Simulation summary

formula; symmetry; case; theory; remark; E_vac − E_VBM [eV]
(001) GaLuO3 surface; C2/m; slab thickness = 17.9 Å; rev-vdW-DF2; -; 6.58
LiAlPI; R3m; (11-20) surface, 6.3 Å film; PBE; doubtful: the cells may differ in a second way, such as a distortion that only some of them made, so their differences needn't come from the stated change; 4.79
Br4CaCd; P2/m; two-dimensional (2D) nanosheet, thickness of 2 layers; PBE+D3(BJ); -; 7.35
strontium difluoride; -; slab cut parallel to the (111) plane, approx. thickness 10 Å, H instead of the outermost F; revPBE+D3(BJ); -; 5.59
zirconium(IV) oxide; -; slab cut parallel to the (010) plane, approx. thickness 10 Å, Se instead of the outermost O; AM05; -; 6.37
(110) rock-salt thallium monobromide surface; Fm-3m; slab thickness = 4.6 Å; PBEsol; -; 5.73
SrCaH4; -; (010) film, about 14 Å thick (on the ordered crystal's own axes), with Br for the outermost H; PBEsol; -; 5.78
Rb4PtPdC4; P-3m1; (11-20) surface, 8.0 Å film; PBE0@PBE; -; 3.77